Computed values

Sr2RhPdSn4 (space group Amm2) by DFT-r2SCAN => real part of the relative permittivity at 633 nm 1.1, ε″(633 nm) 12
In₂AgBa (space group Cmcm, orthorhombic) by DFT-r2SCAN => real part of the relative permittivity at 633 nm 1.3, ε″(633 nm) 18
AgNiMg₅ (space group P4/mmm, tetragonal) by DFT-r2SCAN => real part of the relative permittivity at 633 nm -16, ε″(633 nm) 18
Rh₅B₄ (space group P6₃/mmc, hexagonal) by DFT-r2SCAN => real part of the relative permittivity at 633 nm 6.3, ε″(633 nm) 16
Ba4IrI2Br (space group P2/m) by r²SCAN+rVV10 => real part of the relative permittivity at 633 nm 5.9, ε″(633 nm) 2.2
Sn₁₂Pt₄Sr (space group Im3̄, cubic) by DFT-r2SCAN => real part of the relative permittivity at 633 nm 1.9, ε″(633 nm) 16
SnRu₂NiSc₄ (space group R3̄m, rhombohedral) by DFT-r2SCAN => real part of the relative permittivity at 633 nm 1.8, ε″(633 nm) 11
Sn₂Mg₄La (space group P4₂/mnm, tetragonal) by DFT-r2SCAN => real part of the relative permittivity at 633 nm -3.2, ε″(633 nm) 23